DFT results

| formula | case | functional | remark | Fermi level relative to the valence band maximum at a hole density of 10×10¹³ cm⁻² [meV] | Fermi level relative to the valence band maximum at a hole density of 3×10¹³ cm⁻² [meV] | Fermi level relative to the valence band maximum at a hole density of 1×10¹³ cm⁻² [meV] | Fermi level position with respect to the CBM for 1×10¹³ electrons/cm² [meV] | Fermi level position with respect to the CBM for 3×10¹³ electrons/cm² [meV] |
|---|---|---|---|---|---|---|---|---|
| CuInP2S6-type monolayer of CuInP2Se6 in its polar form | the polar form is taken with its dipole pointing up, doped by two symmetric gates, carriers at 300 K, atoms held fixed | PBEsol with spin-orbit coupling | not checked against measurements; rough if the carriers fill a light pocket | -216 | -119 | -52 | 144 | 361 |
| an SnS-type monolayer of SnSe in its polar form | doped by two symmetric gates, carriers at 300 K, atoms held fixed | r2SCAN+rVV10 | not checked against measurements; rough if the carriers fill a light pocket | -303 | -139 | -62 | 65 | 115 |